Computed values

When a complex of aluminum substituting for silicon and antisite silicon on the carbon sublattice in 4H-SiC [P63mc] (on the quasi-cubic site of C and the quasi-cubic site of Si, net spin 0 μB at charge +1 and 1 μB at charge 0) is calculated with HSE06 (remark: such barriers missed their lab check, and real ones can be far lower), the Marcus barrier height for electron trapping at the defect with charge +1 is 1.96 eV, the classical h⁺ capture barrier (CCD curve crossing, q_initial = 0) is 0.05 eV and the Marcus hole-capture barrier, q = 0 is 0.03 eV.